NiCr2O7 [Cmcm] was studied in r2SCAN+U+rVV10, where its calculated band gap equals 2.20 eV.
Within r2SCAN, HgZrO3 [No. 167] is found to have a calculated band gap of 1.96 eV.
LiGeSi2As3 [No. 12] was studied in r2SCAN+rVV10, where its calculated band gap equals 1.27 eV.
Within r2SCAN+rVV10, BaLa5Te6 [No. 129] is found to have a calculated band gap of 0.00 eV.
Bi2Cr5O18 [No. 1] was studied in HSE06, where its calculated band gap equals 3.01 eV.
Within HSE06, Na5InTe3 [No. 14] is found to have a calculated band gap of 2.34 eV.
W4O11 [No. 13] was studied in r2SCAN, where its calculated band gap equals 0.00 eV.
Within evGW0, LiPtRhO4 [No. 11] is found to have a calculated band gap of 2.14 eV.
AgSc15O16(SeO3)8 [No. 1] was studied in HSE06, where its calculated band gap equals 2.12 eV.
Na2ZnNiO4 [No. 15] was studied in HSE06, where its calculated band gap equals 2.44 eV.
CuZn2GaTe4 [P2221] was studied in r2SCAN, where its calculated band gap equals 0.89 eV.
Within HSE06, MgTa2N4 [No. 63] is found to have a calculated band gap of 1.29 eV.
Within HSE06, K3BiO3 [No. 217] is found to have a calculated band gap of 4.08 eV.
Rb6Cu3MnTa2Se4S8 [No. 70] was studied in HSE06, where its calculated band gap equals 1.29 eV.
K2PdS [No. 63] was studied in r2SCAN, where its calculated band gap equals 0.74 eV.
CuRh2O3(OH) [P21/m] was studied in HSE06, where its calculated band gap equals 2.53 eV.
Within r2SCAN, K3Fe2Co10As36 [No. 2] is found to have a calculated band gap of 0.00 eV.
In2SeS [P3m1] was studied in r2SCAN+rVV10, where its calculated band gap equals 0.75 eV.
Within DD-r2SCANH with spin-orbit coupling, Ba4W3TeO16 [No. 81] is found to have a calculated band gap of 6.85 eV.
TlSrHfSbO6 [No. 216] was studied in r2SCAN, where its calculated band gap equals 2.67 eV.
Within DD-r2SCANH with spin-orbit coupling, CdAl3PbAs5 [P1] is found to have a calculated band gap of 1.11 eV.
BaLa2NiO5 [No. 113] was studied in r2SCAN+U+rVV10, where its calculated band gap equals 1.25 eV.
Within HSE06, Mg7Cu8CdP8 [P-4m2] is found to have a calculated band gap of 1.23 eV.
Ag2GaBO4 [No. 7] was studied in HSE06, where its calculated band gap equals 2.20 eV.
Bi15MoAs8S12 [No. 156] was studied in HSE06, where its calculated band gap equals 0.66 eV.
Within DD-r2SCANH with spin-orbit coupling, TaVO5 [No. 85] is found to have a calculated band gap of 3.93 eV.
Within HSE06, Tb2Se3 [No. 70] (remark: 4f levels left out) is found to have a calculated band gap of 2.05 eV.
Sr4As2S [No. 122] was studied in G0W0 with spin-orbit coupling, where its calculated band gap equals 2.58 eV.
Within HSE06, Na3SbO [Cm] is found to have a calculated band gap of 1.32 eV.
ZnAl16Sn7O32 [No. 6] was studied in r2SCANh, where its calculated band gap equals 4.47 eV.
VNi5 [No. 10] was studied in HSE06, where its calculated band gap equals 0.00 eV.
Sr23SiO24 [Pm] was studied in r2SCAN, where its calculated band gap equals 1.31 eV.